Calculated properties

- AuInPt3Sn (P3m1): r²SCAN+SOC (remark: doubtful: it includes the strain energy of another functional's geometry) energy of formation -0.28 eV per atom
- MgSb2F12 (magnesium hexafluoroantimonate) (P-1): PET-MAD-S 1.6+D3(BJ) (machine-learned potential) energy of formation -2.76 eV per atom
- AlOY3 (Pm-3m): optB86b-vdW energy of formation -1.51 eV per atom
- Cu4La (I4/mmm): r2SCAN meta-GGA energy of formation -0.04 eV per atom
- Cu2CdSnS2Te2 (Fmm2): PET-OMat-S (machine-learned potential) energy of formation -0.29 eV per atom
- As2Cu3K3 (R-3m): PET-OMAD-S (machine-learned potential) energy of formation -0.26 eV per atom
- AlB4N5 (Imm2): TPSS (remark: doubtful: it includes the strain energy of another functional's geometry) energy of formation -1.07 eV per atom
- AgLiS (F-43m): rSCAN energy of formation -0.78 eV per atom
- AuBaSn (P6_3/mmc): DFT-LDA energy of formation -0.72 eV per atom
- AuBr3Cs4 (Cmmm): PET-OMAD-S (machine-learned potential) energy of formation -1.44 eV per atom
- GaO2SZr4 (P-6m2): DFT (PBEsol) energy of formation -1.79 eV per atom
- HfMoRuTa (P4mm): DFT-LDA (remark: doubtful: it includes the strain energy of another functional's geometry) energy of formation -0.38 eV per atom
- Bi3Mn4Rh4Sb (P-43m): HSE06 hybrid DFT energy of formation -0.40 eV per atom
- Al2Fe3Sn (P-3m1): PET-OMat-S (machine-learned potential) energy of formation -0.11 eV per atom
- Al4PtRu3 (Pmmm): DFT (PBEsol) energy of formation -0.80 eV per atom
- CGe2Sn (P-4m2): r2SCAN meta-GGA (remark: doubtful: it includes the strain energy of another functional's geometry) energy of formation 0.75 eV per atom